DFT results

crystal  symmetry  case  method  remark  result
Ca3Ga3Si2TaO14  P321  N_O (next to 1 Ga and 1 Si), 1 in 28  SOGGA11-X  -  calculated ε(lowest unoccupied) − ε(highest occupied) 5.183 eV; total spin moment m_s of the cell 1 μB; maximum local spin moment 0.575 μB
CdB2GeO6  R-3  Bi_Cd, 1 in 4  DFT-HSE06  -  calculated ε(lowest unoccupied) − ε(highest occupied) 0.000 eV
Pb3SnSe3Te  Amm2  -  rev-vdW-DF2  doubtful: the k-points may have missed a band edge, or a crossing of bands  calculated ε(lowest unoccupied) − ε(highest occupied) 0.116 eV
monoclinic InNbO4  -  Mn_In, 1 in 4  HISS  -  calculated ε(lowest unoccupied) − ε(highest occupied) 3.258 eV; total spin moment m_s of the cell 4 μB; maximum local spin moment 3.560 μB
kesterite Cu2ZnGeTe4  -  Na_Ge, 1 in 4  DFT-PBEsol  -  calculated ε(lowest unoccupied) − ε(highest occupied) 0.000 eV
In7GaP5As3  P3m1  -  DFT (LDA)  -  calculated ε(lowest unoccupied) − ε(highest occupied) 0.000 eV
SnPbS2 (tin lead sulfide)  Pmmm  Sb_S (next to 2 Pb and 4 Sn), 1 in 12  vdW-DF-cx  -  calculated ε(lowest unoccupied) − ε(highest occupied) 0.000 eV
Ga16BiSe15 (gallium bismuth selenide)  P3m1  -  HSE06+D3(BJ)  -  calculated ε(lowest unoccupied) − ε(highest occupied) 0.000 eV
rock-salt SnSe  Fm-3m  Nb_Sn, 25% Nb  DFT (LDA)  doubtful: the moment doesn't fit the electron count, so bands are partly filled on this k-mesh  calculated ε(lowest unoccupied) − ε(highest occupied) 0.000 eV
InAl4BAs6  P3m1  Sn_In, 1 in 4  DFT-HSE06  -  calculated ε(lowest unoccupied) − ε(highest occupied) 0.000 eV
LuOBr  -  Te_Br in a sheet, 25% Te  DFT-HSE06  -  calculated ε(lowest unoccupied) − ε(highest occupied) 0.000 eV
SnGeSSe3  P3m1  -  BEEF-vdW  -  calculated ε(lowest unoccupied) − ε(highest occupied) 0.000 eV
Sc2InN3 (scandium indium nitride)  C2/c  V_Sc^{0} (site 2 of 2), 36-atom cell  DFT-HSE06  -  calculated ε(lowest unoccupied) − ε(highest occupied) 0.000 eV
In3Ga3As4Sb2  Pmm2  -  N12  -  calculated ε(lowest unoccupied) − ε(highest occupied) 0.000 eV
Sn3Si5 (tin silicide)  Pmm2  -  DFT-r2SCAN  -  calculated ε(lowest unoccupied) − ε(highest occupied) 0.069 eV
Cd3HgSe2Te2  Cm  S_Te (next to 2 Cd and 2 Hg), 1 in 8  DFT (LDA)  -  calculated ε(lowest unoccupied) − ε(highest occupied) 0.027 eV
Ga4As3Bi  P-43m  -  DFT-PBEsol  -  calculated ε(lowest unoccupied) − ε(highest occupied) 0.000 eV
Ba3SSe2  C2/c  As_S, 1 in 6  revPBE0  -  calculated ε(lowest unoccupied) − ε(highest occupied) 1.857 eV; total spin moment m_s of the cell 1 μB
Cu2ZnSiS2Te2  Fmm2  -  DFT-PBEsol  -  calculated ε(lowest unoccupied) − ε(highest occupied) 0.096 eV; calculated largest gap near E_F 0.233 eV
Tl2Cr2PbO8  R-3m  Ge substituting for Cr, 1 in 4  DFT-PBEsol  -  calculated ε(lowest unoccupied) − ε(highest occupied) 0.720 eV
InAlAsSb  R3m  neutral As interstitial, 28-atom cell  optB88-vdW  -  calculated ε(lowest unoccupied) − ε(highest occupied) 0.000 eV
AgBC4N4  P-43m  Br substituting for N, 1 in 16  HISS  -  calculated ε(lowest unoccupied) − ε(highest occupied) 3.261 eV
Pb5Sn2Se7 (lead tin selenide)  P-1  Sb_Sn, 1 in 4  DFT-HSE06  -  calculated ε(lowest unoccupied) − ε(highest occupied) 0.000 eV
simple hexagonal graphite (C)  -  H_i^{0}, 72-atom cell  HSE12s  doubtful: the moment doesn't fit the electron count, so bands are partly filled on this k-mesh  calculated ε(lowest unoccupied) − ε(highest occupied) 0.000 eV; total spin moment m_s of the cell 2 μB; maximum local spin moment 0.376 μB